First-principles data

Within r²SCAN, KPbTaTcO6 (space group F-43m) is found to have a mass per unit volume of 8.12 g/cm³, a signed distance to the hull of all other phases (positive above) of 8 meV atom⁻¹ and a cohesive energy (E_coh) of 5.70 eV/atom. Within r²SCAN, CsGdO2 (space group P63/mmc) is found to have a mass per unit volume of 7.01 g/cm³, a signed distance to the hull of all other phases (positive above) of -51 meV atom⁻¹ and a cohesive energy (E_coh) of 5.41 eV/atom. MoReOs2 (space group Cmcm) was studied in r²SCAN, where its mass per unit volume equals 18.90 g/cm³, its signed distance to the hull of all other phases (positive above) equals 58 meV atom⁻¹, its cohesive energy (E_coh) equals 7.37 eV/atom and its N(E_F) equals 0.78 per eV per atom. Within r²SCAN, YCo2 (space group P6/mmm) is found to have a mass per unit volume of 6.51 g/cm³, a signed distance to the hull of all other phases (positive above) of 23 meV atom⁻¹, a cohesive energy (E_coh) of 4.64 eV/atom and a N(E_F) of 0.26 per eV per atom. MgFe2O4 (space group Cmcm) was studied in r2SCAN+rVV10, where its mass per unit volume equals 4.95 g/cm³, its signed distance to the hull of all other phases (positive above) equals 107 meV atom⁻¹ and its cohesive energy (E_coh) equals 5.31 eV/atom. When MgFe2O4 (spinel, Fd-3m) is measured, the density is 4.52 g/cm³ (given as specific gravity). Within r²SCAN, BaNi2F6 (space group Fm-3m) is found to have a mass per unit volume of 4.84 g/cm³, a signed distance to the hull of all other phases (positive above) of 27 meV atom⁻¹ and a cohesive energy (E_coh) of 4.74 eV/atom. GdAl2Si2 (space group P-3m1) was studied in PBE, where its mass per unit volume equals 4.35 g/cm³, its signed distance to the hull of all other phases (positive above) equals -5 meV atom⁻¹, its cohesive energy (E_coh) equals 4.32 eV/atom and its N(E_F) equals 0.43 per eV per atom. Within r²SCAN, SrPa2O6 (space group P63/mcm) is found to have a mass per unit volume of 6.74 g/cm³ and a cohesive energy (E_coh) of 7.17 eV/atom. Mn2AlNbO6 (space group R3) was studied in r2SCAN+U, where its mass per unit volume equals 4.97 g/cm³. Be2Al (space group P63/mmc) was studied in r²SCAN, where its mass per unit volume equals 2.41 g/cm³, its cohesive energy (E_coh) equals 3.67 eV/atom and its N(E_F) equals 0.31 per eV per atom. AcCl2F (space group P63/mmc) was studied in r2SCAN+rVV10, where its mass per unit volume equals 5.26 g/cm³, its signed distance to the hull of all other phases (positive above) equals 39 meV atom⁻¹ and its cohesive energy (E_coh) equals 5.29 eV/atom. Within r²SCAN, MgZn2Sb2 (space group P-3m1) (NM calculation) is found to have a mass per unit volume of 5.65 g/cm³, a cohesive energy (E_coh) of 2.14 eV/atom and a N(E_F) of 0.11 per eV per atom. Within r²SCAN, Si5O7Cl6 (space group C2) is found to have a mass per unit volume of 1.93 g/cm³, a signed distance to the hull of all other phases (positive above) of 11 meV atom⁻¹ and a cohesive energy (E_coh) of 5.19 eV/atom. K3Bi4Se8 (space group R-3m) was studied in r2SCAN+rVV10, where its mass per unit volume equals 5.59 g/cm³, its signed distance to the hull of all other phases (positive above) equals 56 meV atom⁻¹, its cohesive energy (E_coh) equals 3.07 eV/atom and its N(E_F) equals 0.62 per eV per atom. (Br2)(Cl2)(ICl3) (space group P1) was studied in rev-vdW-DF2, where its mass per unit volume equals 3.14 g/cm³. Tm3InN (space group Pm-3m) was studied in PBE, where its mass per unit volume equals 9.98 g/cm³, its signed distance to the hull of all other phases (positive above) equals -87 meV atom⁻¹ and its N(E_F) equals 0.38 per eV per atom.